interstitial H in non-crystalline In-Ga oxide of metal ratio In:Ga = 3:1, model 6 (180 atoms/cell); HISS + transition-state theory with r²SCAN prefactors (remark: a learned potential made the glass; the activation energy is too high, to judge by measurements; the highest saddle's energy is only estimated); log10 of the defect diffusion coefficient in cm²/s for charge state +1 at 100 °C: -15.8; log10 of the defect diffusion coefficient in cm²/s for charge state +1 at 200 °C: -12.9; log10 of the defect diffusion coefficient in cm²/s for charge state +1 at 300 °C: -11.0; log10 of the defect diffusion coefficient in cm²/s for charge state +1 at 400 °C: -9.6